HSE06 gives the P_Si–F_O pair in α-quartz SiO2 (global-minimum configuration found for each charge state) (remark: energies and stresses disagree on it; not checked against measurements) a shift per unit pressure of the (0/-2) defect level measured from the valence band edge, ET − EV of -42 meV/GPa and a pressure coefficient of the depth of the (0/-2) charge transition level below the conduction band edge of 147 meV/GPa.